Simulation summary

* cubic ordered Cd0.25Hg0.75Te [Pm-3m]: PET-OMat-S (machine-learned potential) bulk modulus B 49 GPa
* trigonal NbWSe4 [P-3m1]: PBE+D3(BJ) unit cell dimension a 3.345 angstrom, length of lattice vector c 25.33 angstrom